| Compound | Space group | Functional | Electron DOS mass [m_0] | Closest approach in energy of the next band to the lowest conduction band in the vicinity of the CBM [eV] | Electron effective mass in the lightest direction [m_0] | Effective electron mass m<sub>n</sub>* in the direction of largest mass [m_0] | Interband spacing to the next-higher band at the electron band edge [eV] | DOS effective mass m<sub>d</sub>* for holes [m_0] |
|---|---|---|---|---|---|---|---|---|
| CdCl<sub>2</sub> (cadmium(II) chloride) | C2/m | r2SCAN+D4 | 0.38 | 1.73 | 0.36 | 0.44 | 1.92 | 8.77 |